Simulation summary

Within LDA (VWN), CaCu (space group Pm3̄m) is found to have a density of electronic states g(E) within roughly 0.2 eV on either side of the Fermi level of 0.764 states/eV per atom, an average Fermi velocity of 5.926 10⁵ m/s, a directionally averaged bare plasma frequency of 6.301 eV and a direction-averaged ρλ of 8.811 10⁻¹⁶ Ω m².
L12 TiPt3 (space group Pm-3m) was studied in vdW-DF2 (remark: doubtful), where its density of electronic states g(E) within roughly 0.2 eV on either side of the Fermi level equals 0.581 states/eV per atom.
Within LDA (VWN), CoPdSi (space group F4̄3m) is found to have a density of electronic states g(E) within roughly 0.2 eV on either side of the Fermi level of 0.636 states/eV per atom and an average Fermi velocity of 4.323 10⁵ m/s.
Within r²SCAN, ordered Al₀.₂₅In₀.₇₅P (space group Pm3̄m) is found to have a density of electronic states g(E) within roughly 0.2 eV on either side of the Fermi level of 0.509 states/eV per atom.
Sc₄Co (space group I4/m) (under biaxial strain of +1% in the (100) plane) was studied in r2SCAN+rVV10, where its density of electronic states g(E) within roughly 0.2 eV on either side of the Fermi level equals 1.105 states/eV per atom.
TiHfTaGe6 (space group P2) (at 4.5 GPa) was studied in N12, where its density of electronic states g(E) within roughly 0.2 eV on either side of the Fermi level equals 0.294 states/eV per atom.
CrMoPd₈ (space group P4/m) (using the CrMoNi₈ cell parameters) was studied in r2SCAN+rVV10, where its density of electronic states g(E) within roughly 0.2 eV on either side of the Fermi level equals 0.624 states/eV per atom.
Within BLYP, ordered InP₀.₂Sb₀.₈ (space group R3m) (under biaxial strain of +3% in the (0001) plane) is found to have a density of electronic states g(E) within roughly 0.2 eV on either side of the Fermi level of 0.102 states/eV per atom, an energy relative to the unstrained structure of 13.59 meV per atom and a mean in-plane stress (negative in compression) of 1.826 GPa.